First-principles data

| Crystal | Space group | Case | Method | Remark | Result |
|---|---|---|---|---|---|
| TiNb3C2N2 | I4/mmm, tetragonal | Nb-site Hf (next to 2 C and 4 N), 1/12 substitution | DFT (PBEsol) | - | density of states within about 0.4 eV of the Fermi level 0.394 states/eV per atom |
| Ca3Au4Ge2 | C2/m, monoclinic | neutral vacancy on the Ge sublattice, 36-atom supercell | r2SCAN+SOC | - | density of states within about 0.4 eV of the Fermi level 0.414 states/eV per atom |
| BaLaTi2O5 | P4/mmm | neutral La interstitial, 36-atom cell | r2SCAN-L | - | density of states within about 0.4 eV of the Fermi level 0.388 states/eV per atom |
| Mo3Al2C | P4132 | Ag substituting for Mo, 1 in 12 | DFT (r2SCAN) | - | density of states within about 0.4 eV of the Fermi level 0.561 states/eV per atom |
| Pt3GaO8 | R-3m, rhombohedral | Ga-site Si, 1/4 substitution | HSE06+D3(BJ) | - | density of states within about 0.4 eV of the Fermi level 0.361 states/eV per atom |
| ZrCo4Pd | F-43m, cubic | neutral interstitial C, 24-atom supercell | v2-sregTM | - | density of states within about 0.4 eV of the Fermi level 1.020 states/eV per atom; spin polarisation near the Fermi level -56.49 %; net spin moment of the cell 21.39 μB; largest spin moment on one atom 1.705 μB |
| NbMo2Se4Te2 | - | two-dimensional structure | DFT (r2SCAN) | - | density of states within about 0.4 eV of the Fermi level 0.459 states/eV per atom |
| Ti4InSbN2 | P-6m2, hexagonal | neutral N self-interstitial, 32-atom supercell | DFT (r2SCAN) | - | density of states within about 0.4 eV of the Fermi level 0.525 states/eV per atom |
| La3CrAl3Ge2 | P31m, trigonal | neutral Cr-on-Al antisite, 27-atom supercell | DFT (PBEsol) | doubtful | density of states within about 0.4 eV of the Fermi level 0.490 states/eV per atom; spin polarisation near the Fermi level -7.76 %; net spin moment of the cell 4.784 μB; largest spin moment on one atom 2.978 μB |
| Th2Pd2In | P4/mbm, tetragonal | In-site Ga, 1/6 substitution | DFT (r2SCAN) | - | density of states within about 0.4 eV of the Fermi level 0.656 states/eV per atom |
| MnAl12 | Im-3 | Tl substituting for Al, 4.17% Tl | DFT (r2SCAN) | - | density of states within about 0.4 eV of the Fermi level 0.293 states/eV per atom |
| Zr2AgSe4 | I41/amd, tetragonal | Zr-site W, 1/8 substitution | MVS | doubtful: the average over energy may be far from the value at the Fermi level itself, and can even change the other way | density of states within about 0.4 eV of the Fermi level 0.211 states/eV per atom |
| ScRh3B2 | P6/mmm, hexagonal | neutral vacancy on the Sc sublattice, 36-atom supercell | BEEF-vdW | - | density of states within about 0.4 eV of the Fermi level 0.426 states/eV per atom |
| MoReSe4 | Pmmn, orthorhombic | - | HSE06+D3(BJ) | - | density of states within about 0.4 eV of the Fermi level 0.328 states/eV per atom |
| Hf2FeIr2CuGa2 | P-4m2, tetragonal | - | hybrid DFT (HSE06) | - | density of states within about 0.4 eV of the Fermi level 0.289 states/eV per atom; spin polarisation near the Fermi level 15.92 %; largest spin moment on one atom 1.132 μB |
| NaBa3Ta2O9 | P-3m1, trigonal | neutral Na-on-Ba antisite (site 1 of 2), 30-atom supercell | hybrid DFT (HSE06) | - | density of states within about 0.4 eV of the Fermi level 0.523 states/eV per atom |